First-principles data

LAK on r²SCAN geometries gives InP (F-43m) with Bi replacing 1.56% of the P atoms (3.1×10²⁰ cm⁻³) (periodic array of neutral dopants, at the undoped r2SCAN+rVV10 lattice, no spin-orbit coupling) (remark: not checked against measurements) a VBM shift upon doping, with host-core alignment of 0.110 eV, a valence-band-edge spectral weight after doping of 76 %, a fraction of the valence band edge state on bismuth of 12 %, a doping-induced conduction band edge shift (aligned at the host cores) of 0.005 eV, a remaining spectral weight at the bottom of the conduction band of 99 % and a Bi-projected weight of the conduction-band edge of 0.5 %. r²SCAN on r²SCAN+rVV10 geometries gives a surface Si atom (bonded to 3 Si, and to Cl of the adsorbate; 0.3 Å below the adsorbate-free surface's top heavy atom; one of 4 alike) beside reacted SnCl4 (split into Cl2Sn (on Si) and 2 × Cl (on Si)) on bare Si(100) slab with p(2×2) dimer buckling (coverage 0.85 per nm²) (remark: other products may be lower) a ground-state QTAIM charge of Si of 0.60 e, a QTAIM charge of Si in the presence of the core hole, including the hole's charge of -0.52 e and an initial-state Si 2p3/2 CLS range over like atoms (max − min) of 0.21 eV. r²SCAN molecular dynamics predicts that a recoiling Mo atom in MoS2 (2H polytype, bonded to 6 S, 150-atom cell at 0 K, at r2SCAN+rVV10's lattice, kicked about 3° off the line of one of its bonds, towards that neighbour, 3° from pointing at a bonded neighbour, 130° from the c axis, on a line that passes 0.1 Å from the S atom 2.4 Å ahead, one trajectory after a recoil of 17.2 eV) has a recoil atom kinetic energy after 6.91 fs of 14.89 eV, a recoil atom kinetic energy after 8.96 fs of 13.26 eV, a recoil atom kinetic energy after 13.52 fs of 8.59 eV, a recoil atom kinetic energy after 20.47 fs of 3.29 eV, a recoil atom kinetic energy after 30.4 fs of 1.50 eV and a recoil atom kinetic energy after 46.26 fs of 1.03 eV. r2SCAN gives an O atom (bonded to 1 In and 2 Ga; 3.16 Å from the defect) at an O vacancy (charge 0; the missing O was bonded to 2 In and 2 Zn; nearest metals In at 1.7 Å, Zn at 1.9 Å, In at 2.1 Å, Zn at 2.1 Å and Ga at 3.4 Å) in low-density amorphous structure of InGaZnO4 at 5.24 grams per cubic centimetre (remark: such values missed their lab check; a learned potential made the glass) a ¹⁷O quadrupolar coupling constant C_Q of 4.90 MHz and an electric field gradient asymmetry parameter of 0.40.